Simulation summary

[PET-OMat-S (machine-learned potential)] Ti₂CrCN₂ (Fmm2): mean atomic volume = 9.6 Å³ per atom
[DFT (r2SCAN)] NaSbTe₂ (Amm2), P1 order with 50% unlike pairs: mean atomic volume = 31.8 Å³ per atom
[DFT (r2SCAN)] Y₆Bi₅S (C2/m): mean atomic volume = 29.8 Å³ per atom
[DFT (r2SCAN)] ordered Hg₀.₂₅Mg₀.₇₅Se₀.₇₅Te₀.₂₅ (P3m1): mean atomic volume = 28.6 Å³ per atom